Calculated properties

r²SCAN + T-matrix and Boltzmann transport run on SeZn, tin-for-selenium substitution, neutral charge state, spin moment 2 μB, defect density 1×10²⁰ cm⁻³ (remark: this method missed its lab check; leaves out scattering by the defect's spin or reorientation; rough, as its electronic state depends on the k-points; rough, as a distortion around the defect is nearly unstable) finished: mode-averaged phonon scattering rate at 0.5 THz due solely to defect-induced mass disorder = 0.0067 ns⁻¹, mode-averaged phonon scattering rate at 1 THz due solely to defect-induced mass disorder = 0.15 ns⁻¹, mode-averaged phonon scattering rate at 1.5 THz due solely to defect-induced mass disorder = 1.6 ns⁻¹, mode-averaged phonon scattering rate at 2 THz due solely to defect-induced mass disorder = 5.4 ns⁻¹, mode-averaged phonon scattering rate at 3 THz due solely to defect-induced mass disorder = 3.0 ns⁻¹